Calculated properties

| Crystal | Method | Remark | Log10 of the forward rate constant in s⁻¹ (200 °C) | Log10 of the forward rate constant in s⁻¹ (300 °C) | Log10 of the forward rate constant in s⁻¹ (400 °C) | Log10 of the backward rate constant in s⁻¹ (300 °C, per site at unit coverages) |
|---|---|---|---|---|---|---|
| CH2NH2* dissociation to CHNH2* + H* at the (110) surface of molybdenum | harmonic transition-state theory on r²SCAN+rVV10//rev-vdW-DF2 | the same calculation in rev-vdW-DF2 missed its lab check on barriers | 8.1 | 8.9 | 9.5 | 4.6 |